Calculated properties

Q: What does PBEsol give for triclinic In2Nb3Hf (space group P1) ((001) biaxial strain, ε = -3%)?
A: The mean atomic volume is 18.5 Å³ per atom.

Q: What does PBEsol give for rhombohedral PbPdF6 (space group R-3m) (remark: doubtful)?
A: The direction-averaged hole mass mh (harmonic mean) is 2.365 m₀.